DFT results

- WMoSiGe$_3$ (space group Cm), uniaxial strain ε = +1% along [100]: DFT-r2SCAN softest optical mode frequency at q = 0 (negative if unstable) 122.2 cm^-1
- FeIr$_3$ (space group P4/mmm), +3.6% biaxial (110) strain at constant perpendicular cell length: PBEsol+DMFT computed energy band gap 0.00 eV
- Mg$_2$SSe (space group P$\bar{4}$m2), (100)-plane biaxial strain: +1.5%: DFT-PBEsol computed energy band gap 2.52 eV
- NaZrAsO$_5$ (space group C2/c): r²SCAN+rVV10 volume 13.3 A^3/atom
- HgPbSn$_2$Te$_4$ (space group P2/m): DFT-PBEsol volume 30.6 A^3/atom
- MnPb2 (space group I4/mcm), +3% shear strain between [110] and [001]: DFT (LDA) density of states within about 0.2 eV of the Fermi energy 0.694 states/eV per atom, maximum atom-resolved spin moment 3.586 Bohr magnetons
- Ta$_3$NbCo$_4$Si$_4$ (space group P$\bar{4}$3m): DFT-PBEsol hole conductivity effective mass (directional harmonic mean) 0.633 m₀, polycrystalline shear modulus in the Voigt-Reuss-Hill approximation 118.9 GPa, isotropic Young's modulus in the Voigt–Reuss–Hill (VRH) scheme 301.6 GPa, highest Γ-point phonon frequency of the simulation cell 376.4 cm^-1, enthalpy of mixing ΔH$_{mix}$ from the F$\bar{4}$3m end members NbCoSi and TaCoSi -0.234 meV per atom, polycrystalline Poisson's ratio ν (Hill average) 0.268
- Ti$_3$NbPd$_8$ (space group Immm): DFT-r2SCAN average distance from Ti to its 10 nearest neighbors 2.737 angstrom
- Cu$_2$HgIn$_2$Se$_3$S$_2$ (space group Cm): DFT (LDA) E$_f$ -0.44 eV/atom
- FrLiHgS$_2$ (space group I$\bar{4}$m2), applied [110]–[001] shear of +0.75%: DFT-r2SCAN ε(0) 13.3
- Mn$_2$CoRu$_3$Sn$_2$ (space group Fmmm): DFT-PBEsol E$_f$ 0.00 eV/atom
- BaSrCa2O2Te2 (space group P3m1), +2.4% biaxial strain in the (0001) plane: DFT-r2SCAN cell parameter a 4.546 angstrom, cell length c 13.55 angstrom, theoretical density 4.057 g/cc, mean nearest-neighbor separation 2.490 angstrom, d$_{min}$(Te–first shell) 3.006 angstrom, maximum first-shell bond length around tellurium 3.008 angstrom
- V$_2$B$_3$ (space group Cmcm), +2% biaxial (001) strain at constant perpendicular cell length: DFT-r2SCAN mean nearest-neighbor separation 1.962 angstrom, d$_{min}$(B–first shell) 1.730 angstrom, maximum first-shell bond length around boron 1.767 angstrom
- Ir$_3$Sn$_2$Pb (space group R32): DFT-PBEsol softest optical mode frequency at q = 0 (negative if unstable) 52.43 cm^-1
- Sr$_2$Li$_2$HfSe$_5$ (space group C2/m): DFT-PBEsol average electron effective mass 0.39 m₀
- RuGa$_2$Al$_6$ (space group P$\bar{6}$2m): DFT-r2SCAN density of states within about 0.2 eV of the Fermi energy 0.248 states/eV per atom